DFT results

amorphous indium gallium zinc oxide with an atomic ratio of In:Ga:Zn = 1:1:4, O atom (neighbours Zn at 1.91 Å (which has 3 O), Zn at 1.96 Å (4 O), Zn at 1.98 Å (4 O), Zn at 2.02 Å (4 O); 2.9 Å from the defect) at an O vacancy (charge +2; the missing O was bonded to 1 In, 1 Ga and 1 Zn; nearest metals In at 2.2 Å, Zn at 2.3 Å, Ga at 2.8 Å, Zn at 3.1 Å and Zn at 3.4 Å), spectrum broadened by 1 eV, photon energies calibrated using the experimental ZnO peak by r2SCAN with a full core hole (remark: such values missed their lab check; a learned potential made the glass) -> O K-edge absorption onset at a cross section of 0.25 Mb 532.22 eV, E_centroid (O K-edge XAS, 528–548 eV) 538.45 eV, location of the 1st of 3 maxima in the O K-edge absorption cross-section 535.9 eV, O K-edge absorption peak energy (2nd of 3 peaks) 540.0 eV, O K-edge XAS peak energy E_peak (3rd of 3) 544.7 eV